Simulation summary

We ran BEEF-vdW on cubic AgCaPt4 (space group F-43m, No. 216) and found that its near-Fermi-level density of states (DOS, window half-width ≈ 0.4 eV) is 0.538 states/eV per atom.